At the r²SCAN level, Ga2Mg (space group Cmmm) shows a plasma energy ħω_p of 8.84 eV, a r.m.s. Fermi speed of 12.8 ×10⁵ m/s, a ρλ of 8.48 ×10⁻¹⁶ Ω m², a minimum plasma energy ħω_p of 8.63 eV, a max. plasma freq. of 8.96 eV and a figure of merit ρλ along the optimal transport axis of 8.30 ×10⁻¹⁶ Ω m².
At the r²SCAN level, CuTiGeAs (space group P4/nmm) shows a plasma energy ħω_p of 2.92 eV, a r.m.s. Fermi speed of 4.92 ×10⁵ m/s, a ρλ of 29.6 ×10⁻¹⁶ Ω m², a minimum plasma energy ħω_p of 1.81 eV, a max. plasma freq. of 3.34 eV and a figure of merit ρλ along the optimal transport axis of 23.9 ×10⁻¹⁶ Ω m².
According to r²SCAN, MnV5 (space group Cmmm) has a plasma energy ħω_p of 4.61 eV, a r.m.s. Fermi speed of 3.25 ×10⁵ m/s, a ρλ of 8.12 ×10⁻¹⁶ Ω m², a minimum plasma energy ħω_p of 3.06 eV, a max. plasma freq. of 6.02 eV and a figure of merit ρλ along the optimal transport axis of 4.71 ×10⁻¹⁶ Ω m².
At the r²SCAN level, NiCo3Ti4 (space group R-3m) shows a plasma energy ħω_p of 3.29 eV, a r.m.s. Fermi speed of 2.97 ×10⁵ m/s, a ρλ of 14.7 ×10⁻¹⁶ Ω m², a minimum plasma energy ħω_p of 3.25 eV, a max. plasma freq. of 3.37 eV and a figure of merit ρλ along the optimal transport axis of 14.7 ×10⁻¹⁶ Ω m².
At the r²SCAN level, Sc3Mg13 (space group Amm2) shows a plasma energy ħω_p of 3.05 eV, a r.m.s. Fermi speed of 3.42 ×10⁵ m/s, a ρλ of 20.7 ×10⁻¹⁶ Ω m², a minimum plasma energy ħω_p of 2.42 eV, a max. plasma freq. of 3.42 eV and a figure of merit ρλ along the optimal transport axis of 18.0 ×10⁻¹⁶ Ω m².
According to r²SCAN+rVV10, WNbTe4 (space group Cm) has a plasma energy ħω_p of 2.43 eV, a r.m.s. Fermi speed of 3.95 ×10⁵ m/s, a ρλ of 35.2 ×10⁻¹⁶ Ω m², a minimum plasma energy ħω_p of 1.39 eV, a max. plasma freq. of 3.32 eV and a figure of merit ρλ along the optimal transport axis of 21.2 ×10⁻¹⁶ Ω m².
At the r²SCAN level, Ga8Fe4Ca (space group I4/mmm) shows a plasma energy ħω_p of 4.24 eV, a r.m.s. Fermi speed of 4.63 ×10⁵ m/s, a ρλ of 14.6 ×10⁻¹⁶ Ω m², a minimum plasma energy ħω_p of 3.70 eV, a max. plasma freq. of 4.48 eV and a figure of merit ρλ along the optimal transport axis of 13.4 ×10⁻¹⁶ Ω m².
According to r²SCAN, ZnCo2Sc5 (space group I4/mcm) has a plasma energy ħω_p of 1.90 eV, a r.m.s. Fermi speed of 2.02 ×10⁵ m/s, a ρλ of 30.2 ×10⁻¹⁶ Ω m², a minimum plasma energy ħω_p of 1.82 eV, a max. plasma freq. of 1.93 eV and a figure of merit ρλ along the optimal transport axis of 29.7 ×10⁻¹⁶ Ω m².
According to r²SCAN, AlMg2Ba (space group Cmcm) has a plasma energy ħω_p of 3.17 eV, a r.m.s. Fermi speed of 4.51 ×10⁵ m/s, a ρλ of 23.5 ×10⁻¹⁶ Ω m², a minimum plasma energy ħω_p of 2.86 eV, a max. plasma freq. of 3.64 eV and a figure of merit ρλ along the optimal transport axis of 19.1 ×10⁻¹⁶ Ω m².
At the r²SCAN level, Ba4Rh3Cu (space group Pmm2) shows a plasma energy ħω_p of 2.43 eV, a r.m.s. Fermi speed of 3.42 ×10⁵ m/s, a ρλ of 31.4 ×10⁻¹⁶ Ω m², a minimum plasma energy ħω_p of 0.90 eV, a max. plasma freq. of 3.83 eV and a figure of merit ρλ along the optimal transport axis of 13.1 ×10⁻¹⁶ Ω m².
According to r²SCAN+rVV10, LaP (space group P63/mmc) has a plasma energy ħω_p of 1.13 eV, a r.m.s. Fermi speed of 4.51 ×10⁵ m/s, a ρλ of 186 ×10⁻¹⁶ Ω m², a minimum plasma energy ħω_p of 0.60 eV, a max. plasma freq. of 1.77 eV and a figure of merit ρλ along the optimal transport axis of 84.2 ×10⁻¹⁶ Ω m².
At the r²SCAN level, Rh5IrPd2 (space group I4/mmm) shows a plasma energy ħω_p of 6.58 eV, a r.m.s. Fermi speed of 4.25 ×10⁵ m/s, a ρλ of 5.29 ×10⁻¹⁶ Ω m², a minimum plasma energy ħω_p of 5.97 eV, a max. plasma freq. of 6.87 eV and a figure of merit ρλ along the optimal transport axis of 4.84 ×10⁻¹⁶ Ω m².
According to r²SCAN, InPdNi4 (space group F-43m) has a plasma energy ħω_p of 5.18 eV, a r.m.s. Fermi speed of 4.19 ×10⁵ m/s, a ρλ of 8.51 ×10⁻¹⁶ Ω m² and a spin polarization of the current of 22 %.
At the r²SCAN level, Zr10Bi3Sb3 (space group P-62m) shows a plasma energy ħω_p of 2.18 eV, a r.m.s. Fermi speed of 2.32 ×10⁵ m/s, a ρλ of 27.6 ×10⁻¹⁶ Ω m², a minimum plasma energy ħω_p of 1.13 eV, a max. plasma freq. of 3.42 eV and a figure of merit ρλ along the optimal transport axis of 12.5 ×10⁻¹⁶ Ω m².
At the r²SCAN level, Al2AuPdSr (space group P4/nmm) shows a plasma energy ħω_p of 5.09 eV, a r.m.s. Fermi speed of 6.15 ×10⁵ m/s, a ρλ of 12.6 ×10⁻¹⁶ Ω m², a minimum plasma energy ħω_p of 4.18 eV, a max. plasma freq. of 5.49 eV and a figure of merit ρλ along the optimal transport axis of 10.5 ×10⁻¹⁶ Ω m².
According to r²SCAN, Pd4SrBaGe2 (space group P-6m2) has a plasma energy ħω_p of 5.70 eV, a r.m.s. Fermi speed of 7.34 ×10⁵ m/s, a ρλ of 12.1 ×10⁻¹⁶ Ω m², a minimum plasma energy ħω_p of 0.96 eV, a max. plasma freq. of 6.95 eV and a figure of merit ρλ along the optimal transport axis of 8.20 ×10⁻¹⁶ Ω m².
According to r²SCAN, SrNbO3 (space group I4/mcm) has a plasma energy ħω_p of 4.76 eV, a r.m.s. Fermi speed of 6.80 ×10⁵ m/s, a ρλ of 14.8 ×10⁻¹⁶ Ω m², a minimum plasma energy ħω_p of 4.71 eV, a max. plasma freq. of 4.84 eV and a figure of merit ρλ along the optimal transport axis of 14.5 ×10⁻¹⁶ Ω m².
According to r²SCAN, Ca3Zn (space group Pnma) has a plasma energy ħω_p of 2.59 eV, a r.m.s. Fermi speed of 3.08 ×10⁵ m/s, a ρλ of 24.2 ×10⁻¹⁶ Ω m², a minimum plasma energy ħω_p of 2.39 eV, a max. plasma freq. of 2.71 eV and a figure of merit ρλ along the optimal transport axis of 22.4 ×10⁻¹⁶ Ω m².
According to r²SCAN, Ca3Y3Pd4 (space group Amm2) has a plasma energy ħω_p of 2.60 eV, a r.m.s. Fermi speed of 3.01 ×10⁵ m/s, a ρλ of 24.7 ×10⁻¹⁶ Ω m², a minimum plasma energy ħω_p of 2.33 eV, a max. plasma freq. of 2.92 eV and a figure of merit ρλ along the optimal transport axis of 21.8 ×10⁻¹⁶ Ω m².
At the r²SCAN level, Mg3CuIn (space group C2/m) shows a plasma energy ħω_p of 6.01 eV, a r.m.s. Fermi speed of 9.36 ×10⁵ m/s, a ρλ of 13.6 ×10⁻¹⁶ Ω m², a minimum plasma energy ħω_p of 5.12 eV, a max. plasma freq. of 6.92 eV and a figure of merit ρλ along the optimal transport axis of 10.7 ×10⁻¹⁶ Ω m².
According to r²SCAN, AlRuCe (space group Pnma) has a plasma energy ħω_p of 1.29 eV, a r.m.s. Fermi speed of 1.18 ×10⁵ m/s, a ρλ of 38.2 ×10⁻¹⁶ Ω m², a minimum plasma energy ħω_p of 1.02 eV, a max. plasma freq. of 1.47 eV and a figure of merit ρλ along the optimal transport axis of 29.8 ×10⁻¹⁶ Ω m².
At the r²SCAN level, Rh5ZnGa6 (space group Immm) shows a plasma energy ħω_p of 4.59 eV, a r.m.s. Fermi speed of 6.82 ×10⁵ m/s, a ρλ of 16.8 ×10⁻¹⁶ Ω m², a minimum plasma energy ħω_p of 3.09 eV, a max. plasma freq. of 5.82 eV and a figure of merit ρλ along the optimal transport axis of 11.0 ×10⁻¹⁶ Ω m².
According to r²SCAN, Au2Pd6Hf (space group C2/m) has a plasma energy ħω_p of 3.98 eV, a r.m.s. Fermi speed of 5.36 ×10⁵ m/s, a ρλ of 18.0 ×10⁻¹⁶ Ω m², a minimum plasma energy ħω_p of 3.15 eV, a max. plasma freq. of 4.91 eV and a figure of merit ρλ along the optimal transport axis of 12.7 ×10⁻¹⁶ Ω m².
At the r²SCAN level, ZnRhRuHf (space group Pmmm) shows a plasma energy ħω_p of 4.60 eV, a r.m.s. Fermi speed of 5.30 ×10⁵ m/s, a ρλ of 13.1 ×10⁻¹⁶ Ω m², a minimum plasma energy ħω_p of 4.24 eV, a max. plasma freq. of 4.89 eV and a figure of merit ρλ along the optimal transport axis of 11.1 ×10⁻¹⁶ Ω m².
At the r²SCAN level, CuRhNi14 (space group Amm2) shows a plasma energy ħω_p of 4.98 eV, a r.m.s. Fermi speed of 2.89 ×10⁵ m/s, a ρλ of 8.31 ×10⁻¹⁶ Ω m², a minimum plasma energy ħω_p of 4.57 eV, a max. plasma freq. of 5.18 eV and a figure of merit ρλ along the optimal transport axis of 7.55 ×10⁻¹⁶ Ω m².
At the r²SCAN level, Ga2Fe2La2C (space group C2/m) shows a plasma energy ħω_p of 0.67 eV, a r.m.s. Fermi speed of 1.26 ×10⁵ m/s, a ρλ of 156 ×10⁻¹⁶ Ω m², a minimum plasma energy ħω_p of 0.46 eV, a max. plasma freq. of 0.76 eV and a figure of merit ρλ along the optimal transport axis of 120 ×10⁻¹⁶ Ω m².
According to r²SCAN, In4Rh5Mo (space group P4/mmm) has a plasma energy ħω_p of 4.75 eV, a r.m.s. Fermi speed of 5.57 ×10⁵ m/s, a ρλ of 13.4 ×10⁻¹⁶ Ω m², a minimum plasma energy ħω_p of 4.69 eV, a max. plasma freq. of 4.87 eV and a figure of merit ρλ along the optimal transport axis of 13.1 ×10⁻¹⁶ Ω m².
At the r²SCAN level, Ag3CuPd2 (space group P-1) shows a plasma energy ħω_p of 6.24 eV, a r.m.s. Fermi speed of 8.86 ×10⁵ m/s, a ρλ of 11.5 ×10⁻¹⁶ Ω m², a minimum plasma energy ħω_p of 6.18 eV, a max. plasma freq. of 6.32 eV and a figure of merit ρλ along the optimal transport axis of 10.8 ×10⁻¹⁶ Ω m².
According to r²SCAN, V12MoRu3 (space group P4/mmm) has a plasma energy ħω_p of 5.22 eV, a r.m.s. Fermi speed of 4.65 ×10⁵ m/s, a ρλ of 9.41 ×10⁻¹⁶ Ω m², a minimum plasma energy ħω_p of 4.67 eV, a max. plasma freq. of 5.47 eV and a figure of merit ρλ along the optimal transport axis of 8.52 ×10⁻¹⁶ Ω m².
According to r²SCAN, Pt2Y7S2 (space group Imm2) has a plasma energy ħω_p of 2.01 eV, a r.m.s. Fermi speed of 2.34 ×10⁵ m/s, a ρλ of 31.1 ×10⁻¹⁶ Ω m², a minimum plasma energy ħω_p of 1.03 eV, a max. plasma freq. of 3.15 eV and a figure of merit ρλ along the optimal transport axis of 13.4 ×10⁻¹⁶ Ω m².
At the r²SCAN level, PdRh4Nb3 (space group Pmma) shows a plasma energy ħω_p of 3.12 eV, a r.m.s. Fermi speed of 2.90 ×10⁵ m/s, a ρλ of 16.2 ×10⁻¹⁶ Ω m², a minimum plasma energy ħω_p of 2.56 eV, a max. plasma freq. of 3.43 eV and a figure of merit ρλ along the optimal transport axis of 14.0 ×10⁻¹⁶ Ω m².
At the r²SCAN level, CrRhPt (space group C2/m) shows a plasma energy ħω_p of 4.41 eV, a r.m.s. Fermi speed of 4.10 ×10⁵ m/s, a ρλ of 11.5 ×10⁻¹⁶ Ω m², a minimum plasma energy ħω_p of 3.05 eV, a max. plasma freq. of 5.05 eV and a figure of merit ρλ along the optimal transport axis of 9.66 ×10⁻¹⁶ Ω m².